Calculated properties

When PdNiSn2 (P4mm) is calculated with DFT-LDA (remark: doubtful: it includes the strain energy of another functional's geometry), the enthalpy of formation is -0.26 eV atom⁻¹.

We ran r2SCAN meta-GGA on As4SiSnZn2 (I-42m, no. 121) and found that its enthalpy of formation is -0.26 eV atom⁻¹.

We ran DFT (PBEsol) on In3LaPd2RhY2 (Amm2, no. 38) and found that its enthalpy of formation is -0.81 eV atom⁻¹.

When Cd5S3Se3Zn (P3m1, no. 156) is calculated with SevenNet-l3i5 (machine-learned potential), the enthalpy of formation is -0.63 eV atom⁻¹.